Calculated properties

gaseous SnMe2(OH)2, name: dihydroxodimethyltin by binary-encounter-Bethe (BEB) theory on Hartree-Fock orbitals with an ωB97M-V threshold (remark: not checked against measurements) => total electron-impact ionization cross section Q$_{ion}$(100 eV) 12.4 Å², total electron-impact ionization cross section Q$_{ion}$(200 eV) 10.0 Å², total electron-impact ionization cross section Q$_{ion}$(500 eV) 5.96 Å², total electron-impact ionization cross section Q$_{ion}$(1000 eV) 3.63 Å²
initially bare Al(110), after adsorbing 26.7 F per nm², 0.90 nm² cell by r2SCAN+rVV10 (remark: a rebuilt layer, which a real surface needn't reach; from a provisional projection) => average back-bond ICOHP to Al before surface modification (bonds that stay intact, surface Al that receives 1 added F) -1.65 eV, average back-bond ICOHP to Al after surface modification (unbroken bonds, surface Al with 1 added F) -2.22 eV
hydroxylated α-quartz SiO$_2$(0001) (9.7 geminal OH/nm²), Zr atom (in C8H25N4Zr; bonded to 4 N, and to O of the surface) of reacted Zr(NMe2)4 (turned into C8H25N4Zr (with H from the slab, on O)), adsorbate coverage of 0.70 per nm² by r2SCAN ΔSCF on r2SCAN+rVV10 geometries (remark: not checked against measurements; other products may be lower; less sure for a transition metal in a compound) => core-level Zr 3d5/2 binding-energy shift (relative to Zr bonded to 4 N in gaseous Zr(NMe2)4) 0.38 eV, initial-state part of the Zr 3d5/2 shift (relative to Zr bonded to 4 N in gaseous Zr(NMe2)4) 0.97 eV, final-state (screening) part of the Zr 3d5/2 shift (relative to Zr bonded to 4 N in gaseous Zr(NMe2)4) -0.59 eV
gas-phase reaction Si(CH3)3(NHSi(CH3)3) + SiF(OH)(OSiH3)2 → Si(CH3)3(OSiF(OSiH3)2) + Si(CH3)3(NH2), second reactant: a molecular model of a silanol beside a fluoride; surface modeled: silica by transition-state theory with Eckart tunneling on ωB97M-V//ωB97X-D3(BJ) (remark: not checked against measurements) => log10 rate constant (cm3 molecule-1 s-1, 100 °C, high-P limit) -25.8, log10 rate constant (cm3 molecule-1 s-1, 200 °C, high-P limit) -24.3, log10 rate constant (cm3 molecule-1 s-1, 300 °C, high-P limit) -23.3, log10 rate constant (cm3 molecule-1 s-1, 400 °C, high-P limit) -22.6
[Ti(C$_5$H$_7$O$_2$)(OH)(H$_2$O)$_3$]2+ (solvent: water), octahedral, singlet, ligand bound by 2 carbonyl O; ligand, in any protonation state: acetylacetonate by B3LYP-D4/C-PCM with no outer waters => bond length from Ti to the ligand's carbonyl O 1.909 Å, Ti–OH bond length 1.762 Å, r$_{min}$(Ti–O$_{water}$) 2.087 Å, maximum Ti–O(water) bond length 2.108 Å
Al-terminated θ-CuAl2(110) / 4 atomic planes of bcc Mo(110) / Al-terminated θ-CuAl2(110) junction, lowest layer named first, shared in-plane supercell holding 5:15:5 surface cells, peak strain 3.6%, angle between close-packed rows across the lower interface 2°, across the upper 2° by LAK + Landauer transport (remark: the same calculation in r2SCAN missed its lab check on sharp joins of pure metals; an idealized interface; may not be converged) => AR 1.93 fΩ m², mean electron reflection probability 62.5 %, ballistic Landauer conductance per unit area 0.3234 ×10¹⁵ S/m²
amorphous 1:2:1 indium-gallium-zinc oxide, O atom (of a hydroxyl; neighbours Ga at 1.87 Å (which has 4 O), Zn at 1.98 Å (4 O); H at 0.987 Å; 0.99 Å from the defect) at interstitial H (charge +1; as a hydroxyl; nearest metals Zn at 2.4 Å, Ga at 2.4 Å, In at 2.4 Å, Ga at 2.8 Å and In at 2.8 Å), broadening of 1 eV, energy axis shifted so the ZnO peak matches experiment by LAK with a full core hole on r2SCAN geometries (remark: not checked against measurements; a learned potential made the glass) => O K-edge absorption cross section at the 1st of 2 peaks 1.50 Mb, O K-edge absorption cross section at the 2nd of 2 peaks 0.67 Mb
gas-phase dissociative ionization e⁻ + Mo(CO)4(SMe2) → Mo(CO)3(SMe2) + CO⁺ + 2 e⁻ by r2SCAN-D4//ωB97X-D3(BJ) (remark: not checked against measurements) => thermochemical onset at 0 K 15.63 eV
otherwise clean Si(001)-(2×1) with all first-layer atoms being Ge, reaction Si2H5* → SiH(SiH3)* + H* (decomposition of an adsorbed fragment; the group's H moves to a surface Ge atom that is two bonds from its site, and its Si atom bonds to a surface Ge atom that is two bonds from its site) at the two atoms of one dimer (Ge-Si2H5 and Ge-H), periodic surface cell, 2.36 nm² by r2SCAN+rVV10 (remark: a state with two lone dangling bonds may have a lower, spin-polarized form) => zero-point vibrational energy (ZPVE) correction to the reaction energy 0.00 eV
bare Ru(0001) versus amorphous SiO2 with 4.1 OH per nm², initial uptake of (ethylcyclopentadienyl)(pyrrolyl)ruthenium after the inhibitor aniline (100 Pa; a full layer wherever it stays), precursor at 10 Pa by transition-state theory on rev-vdW-DF2//r2SCAN+rVV10 (no better than guessing on published processes) (remark: this method missed its lab check on sticking probabilities; first steps on ideal surfaces, not a film's selectivity; one patch of a glass that a learned potential made; the slab has a lower form; this approach missed its lab check on selectivity; uptake on Ru(0001) may be too high; uptake on SiO2 is rough) => log10 of the relative uptake rate on Ru(0001) versus SiO$_2$ at 250 °C 5.6, log10 of the relative uptake rate on Ru(0001) versus SiO$_2$ at 350 °C 4.8
hydrogenated amorphous silicon carbonitride (SiCN:H) with 39% H (modelled as Si36N22C28H54), reaction Si-CH3 + HCl → Si-Cl + CH4 of one molecule with one Si-CH3 bond, mean over 3 typical bonds by r2SCAN+rVV10 (remark: barely checked against measurements; the glass is a bond-switching model; probably about 0.2 eV too low, to judge by coupled cluster on molecules; many such bonds gave no path; at some sites a higher saddle may lie on the way) => saddle-point energy (isolated molecule + pristine glass taken as zero) 1.18 eV, activation energy E$_a$ from the lowest-energy pre-reaction state at the bond 1.67 eV
beta-Ga2O3 [C2/m], interstitial N, net spin 1 μB at charge 0 and 0 μB at charge -1, in a metastable form at charge 0 by r²SCAN (remark: such energies were too low in their lab check) => vertical defect-to-conduction-band transition energy, initial charge -1 2.45 eV
bare W(110), Mo(CO)6 adsorbed on a full inhibitor layer of N,N-dimethylaniline (bound by PhNMe2 → C8H10N* + ½ H2; 2.0 per nm²), 1.48 nm² cell, gas at 10 Pa by transition-state theory on r2SCAN+rVV10 (remark: not checked against measurements; with estimated vibrations) => common logarithm of the fraction of sites occupied by the intact molecule at equilibrium at 250 °C, disregarding reactions -9.8
the 180° domain wall on (10-10) in wurtzite GaN, the zigzag inversion boundary IDB*, at -2% biaxial strain across the polar axis by HSE06 on r2SCAN+rVV10 geometries (remark: not checked against measurements; small changes of the gap are unreliable) => calculated electronic band gap (of a single domain, on the supercell's k-mesh) 3.3 eV, calculated electronic band gap (with the walls, on the supercell's k-mesh) 3.4 eV, VBM shift relative to a single domain -0.03 eV, ΔE$_c$ relative to a single domain 0.05 eV
Hf$_{0.5}$Zr$_{0.5}$O$_2$:La (Pca2₁, 12.5% cation-site substitution, 3.12% of O sites vacant for charge balance), (111) film, +2% biaxial strain, one Hf$_{14}$Zr$_{14}$La$_4$O$_{62}$ SQS by r2SCAN+rVV10 (remark: not checked against measurements; the polar phase is strongly distorted; linear only in small fields) => tr(ε^S)/3 (static, relative) 29.4, through-thickness static dielectric constant at fixed strain 27.7, static dielectric constant along the long a axis at fixed strain 26.4, static relative permittivity ε$_r$ along the b axis at constant strain 29.4, static dielectric constant along the polar c axis at fixed strain 32.4
amorphous Si3N4 with 4.3 NH2 and 4.3 NH per nm², reaction aniline → NHPh* + H* (by N-H scission, opening one of the surface's Si-N bonds), 1.16 nm² cell by rev-vdW-DF2//r2SCAN+rVV10 (remark: not checked against measurements; its edge-sharing tetrahedra may be unusually reactive; one patch of a glass that a learned potential made; the slab has a lower form) => ΔE, separated reactants → adsorbed products -0.63 eV